O adsorbed on monolayer Mo on Rh/Ir(111) by PET-MAD (a learned potential) => adsorption energy E_ads of O at 1/4 monolayer -5.16 eV, oxygen adsorption energy for the coverage step from 1/4 to 1/2 ML -5.06 eV, oxygen adsorption energy for the coverage step from 1/2 to 1 ML -4.60 eV, perpendicular O vibrational frequency at 1/4 ML 527 1/cm
oxygen on a monolayer of Pt on Ir on Os(0001) at +2.7% strain by the mean of r2SCAN and BEEF-vdW => adsorption energy E_ads of O at 1/4 monolayer -0.784 eV, oxygen adsorption energy for the coverage step from 1/4 to 1/2 ML -0.451 eV, oxygen adsorption energy for the coverage step from 1/2 to 1 ML 0.661 eV, perpendicular O vibrational frequency at 1/4 ML 434 1/cm, energy to exchange the top two layers with adsorbed oxygen 0.094 eV atom⁻¹
6-fold supercell of a Σ = 3 (111) boundary in copper (form II) with carbon occupying interstice 1 by r2SCAN => average segregation energy per defect -0.301 eV, grain boundary energy -0.0585 J/m^2, excess volume per unit area 0.116 Å, area-specific resistance (ASR) 0.4329 fΩ m²
Σ3(112) grain boundary in Mo with O in hole 1 and S in hole 2 and O in hole 3, in a 3-fold cell by PET-MAD (a learned potential) => average segregation energy per defect -1.35 eV, grain boundary energy -1.19 J/m^2, excess volume per unit area 0.874 Å
O2 on -1.8%-strained Ir(111) at an oxygen coverage of 3/4 ML by BEEF-vdW (VASP) => dissociation barrier of O2 1.3 eV, ΔE for dissociative adsorption of O2 0.569 eV, φ of the starting surface before O2 is added 6.75 eV
O hopping along O-Si⁴⁺-CH2(for O) at a thick Si(001)/SiO2 interface, model D (around 16: Si-O-Si 131° and 139°) by PET-MAD (a learned potential) => reaction energy of the hop -3.87 eV, migration barrier Em 0.169 eV
O* on the Ni(111)-supported Fe monolayer with +2% applied strain by r2SCAN (our DFT code) => adsorption energy E_ads of O at 1/4 monolayer -3.48 eV, oxygen adsorption energy for the coverage step from 1/4 to 1/2 ML -2.47 eV, oxygen adsorption energy for the coverage step from 1/2 to 1 ML -1.44 eV, perpendicular O vibrational frequency at 1/4 ML 507 1/cm
bismuth diffusion pathway along Si²⁺–O–Si³⁺ bridge 24 (bond angle 152°) at the model B Si(001)–SiO2 interface by PET-MAD (a learned potential) => formation energy with respect to the atom in crystalline silicon 2.68 eV, migration barrier Em 0.732 eV
O2 on O/Pt(111) (3/8 ML O*, remote from the pair) by the mean of r2SCAN and BEEF-vdW => dissociation barrier of O2 0.59 eV, ΔE for dissociative adsorption of O2 -0.333 eV, φ of the starting surface before O2 is added 6.08 eV
O/Ru(0001) (1.5 L O2 at 200 K) by kinetic Monte Carlo on r2SCAN (our DFT code) => O_ads coverage 0.055 ML
sulfur dopant replacing germanium at site 6 of atomic plane 3 (coordinated by 1 Ge and 3 Si) at the interface between Si0.5Ge0.5 and amorphous Ti0.50(Si,Ge)0.50, wide sample 1 by r2SCAN (VASP, relaxed) => segregation energy ΔE_seg vs. bulk -1.23 eV, change in electron barrier height (ΔΦB,n) -0.311 eV, excess volume introduced by the dopant 2.92 Å3
Cs hop NH (O site) → Si⁴⁺ → O in a-SiO2 (model A, around site 116, Si-O-Si = 154° and 141°) by r2SCAN (VASP, relaxed) => formation energy with respect to the atom in crystalline silicon -5.32 eV, migration barrier Em 2.89 eV